Simulation summary

When the (1 0 1) silver tetraiodomercurate surface (space group I4̄2m, No. 121) (t_film = 22.6 Å) is calculated with LDA (remark: doubtful: it includes the strain energy of another functional's geometry), the specific surface energy is 0.2 J/m².